When an O atom (bonded to 3 In and 1 Ga; 3.87 Å from the defect) at an O vacancy (charge +2; the missing O was bonded to 2 In, 1 Ga and 1 Zn; nearest metals In at 2.0 Å, Ga at 2.1 Å, In at 2.6 Å, Zn at 2.8 Å and Zn at 3.2 Å) in amorphous In-Ga-Zn oxide (In:Ga:Zn = 3:1:2) is calculated with HSE06 on r2SCAN geometries (remark: such values missed their lab check; a learned potential made the glass; includes a lasting rearrangement of the glass; the sign means little, as η is near 1), the ¹⁷O QCC (C_Q) is 3.26 MHz.
We ran HSE06 on r2SCAN geometries on an O atom (bonded to 3 In and 1 Ga; 2.98 Å from the defect) at an O vacancy holding one H (charge -1; as H on metal; the missing O was bonded to 2 In and 2 Ga; nearest metals Ga at 1.8 Å, In at 2.3 Å, In at 2.6 Å, Ga at 3.4 Å and Ga at 3.5 Å) in non-crystalline In-Ga oxide of metal composition In:Ga = 3:1 (remark: such values missed their lab check; a learned potential made the glass; the structure isn't a minimum in HSE06; it may ionize in a larger cell; metals trap two of the electrons, and in HSE06 such forms are almost never as stable as charge +1; includes a lasting rearrangement of the glass) and found that its ¹⁷O QCC (C_Q) is -3.34 MHz.
We ran LAK on r2SCAN geometries on an O atom (bonded to 4 In; to 3 In without the defect; 3.73 Å from the defect) at two interstitial H from a split H2 (charge 0; as one H on metal and a hydroxyl; the metals nearest to either H are In at 1.9 Å, In at 2.0 Å, In at 2.5 Å, In at 2.6 Å and In at 2.7 Å) in amorphous indium gallium zinc oxide with an atomic ratio of In:Ga:Zn = 10:1:1 (remark: such values missed their lab check; a learned potential made the glass) and found that its ¹⁷O QCC (C_Q) is 3.19 MHz.
We ran r2SCAN meta-GGA on an O atom (bonded to 3 Ga; 2.72 Å from the defect) at an O vacancy (charge 0; the missing O was bonded to 2 Ga; nearest metals Ga at 1.4 Å, Ga at 1.6 Å, Ga at 2.7 Å, Ga at 3.6 Å and Ga at 3.6 Å) in amorphous Ga2O3 (remark: such values missed their lab check; a learned potential made the glass) and found that its ¹⁷O QCC (C_Q) is 4.04 MHz and its EFG asymmetry parameter η is 0.62.
We ran r2SCAN with semicore states on an O atom (bonded to 2 In and 1 Ga at 1.86 to 2.18 Å) (the lower in coupling of 2 such) in amorphous indium gallium zinc oxide with an atomic ratio of In:Ga:Zn = 3:1:1 (defect-free, quenched sample 5) (remark: such values missed their lab check; a learned potential made the glass) and found that its ¹⁷O QCC (C_Q) is 4.88 MHz.
When an O atom (bonded to 2 In and 1 Ga at 1.83 to 2.20 Å) in amorphous indium gallium zinc oxide with an atomic ratio of In:Ga:Zn = 3:2:1 (defect-free, quenched sample 5) is calculated with r2SCAN with semicore states (remark: such values missed their lab check; a learned potential made the glass), the ¹⁷O QCC (C_Q) is 5.10 MHz.
When an O atom (bonded to 3 Ga; 2.77 Å from the defect) at interstitial H (charge -1; as H on metal; nearest metals Ga at 1.6 Å, Zn at 1.9 Å, Ga at 3.0 Å, Ga at 3.2 Å and Ga at 3.2 Å) in amorphous Ga-Zn oxide (Ga:Zn = 5:1) is calculated with HSE06 on r2SCAN geometries (remark: such values missed their lab check; a learned potential made the glass; usually not the lowest form at this charge), the ¹⁷O QCC (C_Q) is 4.62 MHz.
We ran r2SCAN meta-GGA on an O atom (bonded to 3 Ga and 1 Zn; 3.40 Å from the defect) at an O vacancy (charge +2; the missing O was bonded to 2 Ga and 2 Zn; nearest metals Ga at 2.2 Å, Zn at 2.4 Å, Ga at 2.4 Å, Zn at 2.7 Å and Zn at 2.8 Å) in amorphous Ga-Zn oxide (Ga:Zn = 2:1) (remark: such values missed their lab check; a learned potential made the glass) and found that its ¹⁷O QCC (C_Q) is 1.62 MHz and its EFG asymmetry parameter η is 0.80.
When an O atom (bonded to 2 In and 1 Zn; 2.90 Å from the defect) at an O vacancy holding one H (charge +1; as H on metal; the missing O was bonded to 2 In and 2 Zn; nearest metals Zn at 1.9 Å, In at 2.2 Å, In at 2.3 Å, Zn at 2.7 Å and In at 3.8 Å) in non-crystalline In-Zn oxide of metal composition In:Zn = 5:1 is calculated with LAK on r2SCAN geometries (remark: such values missed their lab check; a learned potential made the glass), the ¹⁷O QCC (C_Q) is 4.59 MHz.
We ran HSE06 on r2SCAN geometries on an O atom (neighbours Zn at 1.95 Å (which has 4 O), In at 2.10 Å (5 O), In at 2.20 Å (5 O), In at 2.37 Å (6 O); 1.8 Å from the defect) at an O vacancy (charge +2; the missing O was bonded to 2 In and 2 Zn; nearest metals Zn at 1.8 Å, Zn at 2.0 Å, In at 2.4 Å, In at 2.4 Å and Ga at 3.1 Å) in amorphous indium gallium zinc oxide with an atomic ratio of In:Ga:Zn = 5:1:3 (remark: such values missed their lab check; a learned potential made the glass; includes a lasting rearrangement of the glass; the sign means little, as η is near 1) and found that its ¹⁷O QCC (C_Q) is -1.56 MHz and its EFG asymmetry parameter η is 0.70.
We ran LAK on r2SCAN geometries on an O atom (bonded to 1 In and 3 Zn; 3.81 Å from the defect) at an O vacancy holding two H (charge 0; as two H on metals; the missing O was bonded to 2 In and 2 Zn; nearest metals Zn at 2.1 Å, Zn at 2.1 Å, In at 2.2 Å, In at 2.8 Å and Zn at 3.2 Å) in non-crystalline In-Zn oxide of metal composition In:Zn = 1:5 (remark: such values missed their lab check; a learned potential made the glass) and found that its ¹⁷O QCC (C_Q) is 1.86 MHz.
We ran r2SCAN with semicore states on an O atom (bonded to 4 Zn at 1.92 to 2.04 Å) in non-crystalline In-Zn oxide of metal composition In:Zn = 1:2 (defect-free, quenched sample 7) (remark: such values missed their lab check; a learned potential made the glass) and found that its ¹⁷O QCC (C_Q) is -1.14 MHz.
When an O atom (bonded to 4 In and 1 Zn; to 3 In and 1 Zn without the defect; 2.96 Å from the defect) at an O vacancy holding one H (charge -1; as H on metal; the missing O was bonded to 3 In; nearest metals In at 2.1 Å, In at 2.2 Å, In at 2.3 Å, Zn at 3.1 Å and Zn at 3.2 Å) in non-crystalline In-Zn oxide of metal composition In:Zn = 1:1 is calculated with r2SCAN meta-GGA (remark: such values missed their lab check; a learned potential made the glass; it may ionize in a larger cell; metals trap two of the electrons, and in HSE06 such forms are almost never as stable as charge +1), the ¹⁷O QCC (C_Q) is -1.54 MHz and the EFG asymmetry parameter η is 0.54.
We ran r2SCAN meta-GGA on an O atom (bonded to 4 In; 3.40 Å from the defect) at an O vacancy (charge +2; the missing O was bonded to 1 In and 2 Ga; nearest metals Ga at 2.6 Å, In at 2.7 Å, In at 2.9 Å, Ga at 2.9 Å and Ga at 3.5 Å) in amorphous In-Ga oxide (In:Ga = 2:1) (remark: such values missed their lab check; a learned potential made the glass; includes a lasting rearrangement of the glass) and found that its ¹⁷O QCC (C_Q) is 2.91 MHz and its EFG asymmetry parameter η is 0.78.
When an O atom (bonded to 1 In, 1 Ga and 2 Zn; 2.59 Å from the defect) at an O vacancy with one H 3.2 Å away (charge -1; as H on metal; the missing O was bonded to 1 In, 1 Ga and 1 Zn; the metals nearest to the vacant site are In at 1.7 Å, In at 2.0 Å, In at 2.3 Å, Zn at 2.3 Å and Zn at 3.7 Å) in amorphous indium gallium zinc oxide with an atomic ratio of In:Ga:Zn = 5:1:6 is calculated with HSE06 on r2SCAN geometries (remark: such values missed their lab check; a learned potential made the glass; the structure isn't a minimum in HSE06; metals trap two of the electrons, and in HSE06 such forms are almost never as stable as charge +1; the sign means little, as η is near 1), the ¹⁷O QCC (C_Q) is 2.58 MHz.
When an O atom (bonded to 1 In and 2 Ga; 2.33 Å from the defect) at interstitial H (charge -1; as a hydroxyl; nearest metals Zn at 2.3 Å, Ga at 2.5 Å, In at 2.7 Å, In at 3.0 Å and Ga at 3.1 Å) in amorphous In-Ga-Zn oxide (In:Ga:Zn = 2:3:1) is calculated with HSE06 on r2SCAN geometries (remark: such values missed their lab check; a learned potential made the glass; it may ionize in a larger cell; metals trap two of the electrons, and in HSE06 such forms are almost never as stable as charge +1; includes a lasting rearrangement of the glass), the ¹⁷O QCC (C_Q) is 5.57 MHz.
When an O atom (bonded to 1 Ga and 3 Zn; to 1 Ga and 2 Zn without the defect; 3.74 Å from the defect) at interstitial H (charge +1; as a hydroxyl; nearest metals Ga at 2.4 Å, Zn at 2.5 Å, Zn at 2.6 Å, Zn at 2.8 Å and Ga at 2.9 Å) in non-crystalline Ga-Zn oxide of metal composition Ga:Zn = 1:2 is calculated with LAK on r2SCAN geometries (remark: such values missed their lab check; a learned potential made the glass; includes a lasting rearrangement of the glass), the ¹⁷O QCC (C_Q) is -2.75 MHz.
When an O atom (bonded to 4 In at 2.18 to 2.28 Å) (the higher in coupling of 2 such) in amorphous form of In2O3 (defect-free, quenched sample 5) is calculated with LAK on r2SCAN geometries (remark: such values missed their lab check; a learned potential made the glass; the sign means little, as η is near 1), the ¹⁷O QCC (C_Q) is 2.29 MHz.
When an O atom (bonded to 3 Ga at 1.85 to 1.98 Å) in non-crystalline Ga-Zn oxide of metal composition Ga:Zn = 1:1 (defect-free, quenched sample 5) is calculated with LAK on r2SCAN geometries (remark: such values missed their lab check; a learned potential made the glass), the ¹⁷O QCC (C_Q) is 5.10 MHz.
We ran r2SCAN meta-GGA on an O atom (bonded to 2 In, 1 Ga and 1 Zn; to 2 In and 1 Ga without the defect; 2.79 Å from the defect) at an O vacancy with one H 3.0 Å away (charge -1; as H on metal; the missing O was bonded to 1 In, 1 Ga and 1 Zn; the metals nearest to the vacant site are Zn at 1.6 Å, In at 2.0 Å, Ga at 2.5 Å, Zn at 3.1 Å and Zn at 3.5 Å) in melt-quenched amorphous InGaZnO4 (quench rate 270 K/ps) (remark: such values missed their lab check; a learned potential made the glass; it may ionize in a larger cell; metals trap two of the electrons, and in HSE06 such forms are almost never as stable as charge +1; includes a lasting rearrangement of the glass) and found that its ¹⁷O QCC (C_Q) is 3.87 MHz and its EFG asymmetry parameter η is 0.47.
When an O atom (bonded to 1 In, 1 Ga and 1 Zn; 3.99 Å from the defect) at an O vacancy holding two H (charge +2; as one H on metal and a hydroxyl; the missing O was bonded to 2 In and 2 Zn; nearest metals In at 2.1 Å, In at 2.2 Å, Zn at 2.6 Å, Zn at 3.1 Å and Zn at 3.2 Å) in amorphous indium gallium zinc oxide with an atomic ratio of In:Ga:Zn = 2:1:3 is calculated with r2SCAN meta-GGA (remark: such values missed their lab check; a learned potential made the glass), the ¹⁷O QCC (C_Q) is 5.65 MHz and the EFG asymmetry parameter η is 0.32.
We ran r2SCAN meta-GGA on an O atom (bonded to 1 In and 2 Ga; 3.16 Å from the defect) (the higher in coupling of 2 such) at interstitial H (charge +1; as a hydroxyl; nearest metals Ga at 2.5 Å, In at 2.9 Å, In at 2.9 Å, Ga at 3.0 Å and Ga at 3.2 Å) in amorphous In-Ga oxide (In:Ga = 1:2) (remark: such values missed their lab check; a learned potential made the glass; the structure isn't a minimum in HSE06) and found that its ¹⁷O QCC (C_Q) is 5.13 MHz and its EFG asymmetry parameter η is 0.35.
We ran LAK on r2SCAN geometries on an O atom (bonded to 1 In and 2 Ga; 2.85 Å from the defect) at interstitial H (charge -1; as H on metal; nearest metals Ga at 1.6 Å, Ga at 2.1 Å, In at 3.1 Å, Ga at 3.3 Å and Ga at 3.4 Å) in amorphous indium gallium zinc oxide with an atomic ratio of In:Ga:Zn = 1:4:1 (remark: such values missed their lab check; a learned potential made the glass; usually not the lowest form at this charge; includes a lasting rearrangement of the glass) and found that its ¹⁷O QCC (C_Q) is 4.88 MHz.
We ran r2SCAN meta-GGA on an O atom (bonded to 2 In and 1 Ga; 3.54 Å from the defect) at an O vacancy holding two H (charge +2; as one H on metal and a hydroxyl; the missing O was bonded to 1 In and 2 Ga; nearest metals Ga at 1.8 Å, Ga at 1.9 Å, In at 2.5 Å, Ga at 3.2 Å and Ga at 3.6 Å) in amorphous In-Ga oxide (In:Ga = 1:5) (remark: such values missed their lab check; a learned potential made the glass) and found that its ¹⁷O QCC (C_Q) is 6.06 MHz and its EFG asymmetry parameter η is 0.26.